Calculated properties

With r2SCAN+rVV10, we obtain for the removal of one surface atom as TiF4(g) on TiO2-terminated (001) face of tetragonal SrTiO3, bare to begin with, after each of 5.0 O per nm² is replaced by 2 F (1.21 nm² cell) (remark: not checked against measurements; a rebuilt layer, which a real surface needn't reach; an upper bound; the slab may be too thin) a removal energy of the most easily removed site found, with surface species providing any ligands of 6.52 eV.
With DFT-r2SCAN, we obtain for an extra Hf atom in amorphous Ti38B25N37 (relaxed from the largest voids, mean over sites) (remark: not checked against measurements; a learned potential made the glass) a solution energy relative to bulk Hf of -1.27 eV.